Calculated properties

We ran TASK on r2SCAN geometries on InP (F-43m) with Ca on 3.12% of the In sites (6.1×10²⁰ cm⁻³) (periodic array of neutral dopants, at the undoped r2SCAN+rVV10 lattice, no spin-orbit coupling) (remark: not checked against measurements) and found that its valence band maximum relative to the Fermi level is 0.152 eV and its CBM position above EF is 2.014 eV. When the etch step (*Ge)(*Si)(*SiH)Ge(OH) + H2O(g) → (*Ge)(*SiH)Ge(OH)2 + *SiH (H2O breaking the Ge-Si back bond) on Si0.5Ge0.5(100)-(2×1), with one H on each dimer atom (at the Ge that starts bonded to O at 1.81, Si at 2.40, Si at 2.48 and Ge at 2.45 Å, whose 2.40 Å bond breaks, 1.22 nm² cell) is calculated with r2SCAN+rVV10 (remark: not checked against measurements; one random arrangement of the alloy), the pre-reaction adsorption energy (negative = favorable) is -0.50 eV and the relative energy of the product (separated reactants = 0) is 0.25 eV. We ran r2SCAN on one He atom captured by the W monovacancy in tungsten disilicide (WSi₂) (I4/mmm) (helium with 10 Si and 4 W in its coordination shell) and found that its d_min(He-Si) is 2.57 angstrom, its d_min(He-W) is 3.20 angstrom and its He–vacancy distance (vacancy on the nearest ideal W site) is 0.00 angstrom. We ran r2SCAN ΔSCF on an In atom (with a share of the trapped electrons; neighbours O at 2.09, 2.10, 2.10 and 2.32 Å; nearest metal In at 3.02 Å; 2.13 Å from the defect) at an O vacancy holding one H (charge -1; as H on metal; the missing O was bonded to 2 In and 1 Ga; nearest metals In at 1.6 Å, In at 2.1 Å, Ga at 2.4 Å, Zn at 3.6 Å and In at 3.9 Å) in In-Ga-Zn oxide (amorphous, 10:1:1 metal atomic ratio) (remark: not checked against measurements; a learned potential made the glass; it may ionize in a larger cell; metals trap two of the electrons, and in HSE06 such forms are almost never as stable as charge +1; without the cell's charged background, about 0.2 eV higher per unit of positive charge) and found that its In 3d binding energy relative to the average for indium in the defect-free film is -0.27 eV. We ran PBEsol on the band of the antisymmetric W-F stretch of F bonded to Mo and W (mixed with the Mo-F stretch of F bonded to Mo and W; one mode per cell) at the reacting site after the step WF4* → WF3* + F* (earlier: WF6 dissociates at its bond to F, then the fragment gives F to the face) on bare Mo(110) (1.1 nm² cell) (remark: the product may have lower forms) and found that its average length of the bonds undergoing the stretching vibration is 1.989 angstrom. When [VO(C₂H₄NO₂)(H₂O)₃]⁺ dissolved in water (distorted octahedral, doublet, ligand bound by 1 amine N and 1 carboxyl O; ligand, in any protonation state: glycinate) is calculated with ωB97M-V/SMD//B3LYP-D4 with no outer waters, the Wiberg bond order of the V–O(carboxyl) bond is 0.49, the V–ligand Wiberg bond order (amine N donor) is 0.41, the Wiberg bond index for V–O(oxido) is 2.10, the lowest V–O(H2O) WBI is 0.15 and the V–H₂O Wiberg bond order (highest value) is 0.30. We ran ωB97M-V/SMD//B3LYP-D4 with 12 explicit outer waters and a learned potential's vibrations on the aqueous conversion of [Ce(C3H2O4)(OH)(H2O)4]⁺ (pentagonal bipyramidal, singlet, ligand bound by 2 carboxyl O) to [Ce(C3H3O4)(OH)2(H2O)5]⁺ (square antiprismatic, singlet, ligand bound by 1 carboxyl O, protonated at carboxyl O) (balanced by liquid water; ligand, in any protonation state: malonate) (remark: not checked against measurements; unsure by about 10 kJ/mol) and found that its standard Gibbs energy change at 25 °C is 15.0 kJ/mol. When Ca adatom on free-standing 1L 1H-MoTe₂ with one V_Mo point defect is calculated with HSE06+rVV10 on r2SCAN+rVV10 geometries (remark: the same calculation in r2SCAN+rVV10 missed its lab check), the E_bind at the most favourable binding site, free-atom reference, positive when bound is 5.05 eV, the transition-state energy for penetration relative to the free atom is -2.52 eV, the energy of the lowest-energy site referenced to the adatom on the pristine sheet is -3.66 eV and the energy at the top of the pass-through path measured from the adatom state on the pristine monolayer is -1.13 eV. We ran HISS on a Si3≡Si• dangling bond near the Al₂O₃/Si(001) interface (0.9 Å into the Si from interface 1, the upper (001) face of Si against Al2O3, total charge +1, reaction: Si-H → bare Si + H in a nearby bond) (remark: one path at one site in one model; the products have a lower arrangement; the same calculation in HSE06 missed its lab check) and found that its final-state energy relative to the neutral passivated site and a hole at the silicon valence-band edge is 1.25 eV. When diffusion of the interstitial O along the (111) twin boundary in MnP-type NiSi is calculated with r2SCAN (remark: not checked against measurements), the ΔEm ([11̄0]) is 2.08 eV and the Em (in-plane, ⊥ [11̄0]) is 2.08 eV. We ran PBEsol on HSE06 geometries on the point defect Ru_Ti in tetragonal strontium titanate (charge +2, spin 1, about C1 symmetry, nucleus: Ti with 6 O at 1.88 to 2.01 Å, 3.93 Å from the atom with the most spin) (remark: some of the distortion may be the host's own) and found that its net unpaired spin inside the atomic Voronoi polyhedron is 0.009 electrons. When the gas-phase dissociative ionization e⁻ + Hdmap → CH3CH(CH2)OH + NMe2⁺ (rearranged) + 2 e⁻ (parent molecule: 1-dimethylamino-2-propanol) is calculated with ωB97M-V//ωB97X-D3(BJ), the 0 K thermochemical threshold energy is 9.19 eV.